## LaAlO3 (amorphous), one Ar atom, at one cell's bottleneck, in a ring of 4 Al, 2 La and 6 O atoms, centred 1.13 Å from the nearest atom of the undisturbed glass, closest contact Ar to O 2.59 Å, at the transition state
r2SCAN+rVV10 results
remark: a learned potential made the glass; bonds of the glass change
Bader atomic charge Q(Ar): -0.05 e
maximum atomic displacement of the glass: 2.07 Å
host strain energy: 2.53 eV
strain energy remaining after removal of the gas: 0.80 eV

## amorphous Y2Si2O7, one Ar atom, at one cell's bottleneck, in a ring of 3 Y, 3 Si and 6 O atoms, centred 1.81 Å from the nearest atom of the undisturbed glass, closest contact Ar to O 2.54 Å, at the transition state
r2SCAN+rVV10 results
remark: a learned potential made the glass; bonds of the glass change
Bader atomic charge Q(Ar): -0.04 e
maximum atomic displacement of the glass: 0.82 Å
host strain energy: 2.16 eV

## amorphous Ta3N5, one Ar atom, at one cell's lowest site, centred 2.61 Å from the nearest atom of the undisturbed glass, closest contact Ar to N 2.70 Å, at rest
r2SCAN+rVV10 results
remark: a learned potential made the glass; bonds of the glass change
Bader atomic charge Q(Ar): -0.04 e
maximum atomic displacement of the glass: 0.40 Å
host strain energy: 0.27 eV

## TiC (space group Fm-3m), Ar trapped at a vacancy of C, Ar next to 6 Ti and 12 C
DFT (r2SCAN) results
partial charge on argon from Bader analysis: -0.25 e
QTAIM atomic basin volume of Ar: 14.0 Å³

## TiSi2O6 (amorphous), one Ar atom, most favorable site in one cell, center to nearest glass atom 3.23 Å before insertion, shortest contact after insertion 3.25 Å for Ar–O, no thermal motion
r2SCAN+rVV10 results
remark: a learned potential made the glass
Bader atomic charge Q(Ar): 0.00 e
maximum atomic displacement of the glass: 0.02 Å
host strain energy: 0.00 eV

## TaC (space group Fm-3m), Ar migration by the interstitial mechanism, at rest Ar takes a site of C and pushes that atom out, at the highest saddle for diffusion in three dimensions, Ar next to 4 C and 4 Ta
DFT (r2SCAN) results
partial charge on argon from Bader analysis: -0.29 e
QTAIM atomic basin volume of Ar: 11.1 Å³

## cubic ScAl (space group #221), point defect Ar(i), preferred site, Ar with 2 Al and 4 Sc as neighbors, host Al displaced from regular lattice positions
DFT (r2SCAN) results
partial charge on argon from Bader analysis: -0.59 e
QTAIM atomic basin volume of Ar: 17.3 Å³